According to DFT-r2SCAN, rhombohedral CaSc3In4 (R-3m) has a number of electrons in occupied 3d states per Sc atom of 1.9, a centroid of the occupied Sc 3d PDOS (E_F = 0) of -1.66 eV, a number of electrons in occupied 5s states per In atom of 1.3, a centroid of the occupied In 5s PDOS (E_F = 0) of -5.93 eV, a number of electrons in occupied 5p states per In atom of 2.5 and a centroid of the occupied In 5p PDOS (E_F = 0) of -2.48 eV.

At the r2SCAN+rVV10 level, monoclinic Tl2AgNp3S8 (Cm) shows a number of electrons in occupied 6s states per Tl atom of 1.9, a thallium 6s band centre (filled states only, valence band top at zero) of -4.10 eV, a number of electrons in occupied 6p states per Tl atom of 0.9, a number of electrons in occupied 4d states per Ag atom of 9.7, a silver 4d band centre (filled states only, valence band top at zero) of -3.67 eV and a number of electrons in occupied 6d states per Np atom of 2.3.

According to r2SCAN+rVV10, trigonal ThGeI6 (P-31m) has a number of electrons in occupied 5p states per I atom of 5.2 and an iodine 5p band centre (filled states only, valence band top at zero) of -1.77 eV.

At the DFT-r2SCAN level, tetragonal ordered Ba0.2Ca0.8Zn (P4/mmm) shows a number of electrons in occupied 5p states per Ba atom of 6.0, a centroid of the occupied Ba 5p PDOS (E_F = 0) of -14.02 eV, a number of electrons in occupied 3d states per Zn atom of 10 and a centroid of the occupied Zn 3d PDOS (E_F = 0) of -7.17 eV.

At the DFT-r2SCAN level, rhombohedral Na4TlRh3O8 (R-3m) shows a number of electrons in occupied 2p states per O atom of 5.0 and an oxygen 2p band centre (filled states only, valence band top at zero) of -3.91 eV.

At the r2SCAN+U level, orthorhombic Sr2La2Cu3FeO10 (Pbam) shows a number of electrons in occupied 3d states per Fe atom of 5.7, a centroid of the occupied Fe 3d PDOS (E_F = 0) of -5.58 eV, a number of electrons in occupied 2p states per O atom of 5.1 and a centroid of the occupied O 2p PDOS (E_F = 0) of -2.63 eV.

According to DFT-r2SCAN, rhombohedral Ti2CBi (R-3m) has a number of electrons in occupied 3d states per Ti atom of 2.8, a centroid of the occupied Ti 3d PDOS (E_F = 0) of -2.43 eV, a number of electrons in occupied 2p states per C atom of 3.4, a centroid of the occupied C 2p PDOS (E_F = 0) of -3.65 eV, a number of electrons in occupied 6s states per Bi atom of 1.8 and a centroid of the occupied Bi 6s PDOS (E_F = 0) of -11.67 eV.

According to DFT-r2SCAN, rhombohedral Na4PaU3N8 (R-3m) has a number of electrons in occupied 6d states per Pa atom of 1.9, a protactinium 6d band centre (filled states only, valence band top at zero) of -3.67 eV, a number of electrons in occupied 5f states per Pa atom of 1.5, a protactinium 5f band centre (filled states only, valence band top at zero) of -2.43 eV, a number of electrons in occupied 6d states per U atom of 1.8 and a uranium 6d band centre (filled states only, valence band top at zero) of -3.64 eV.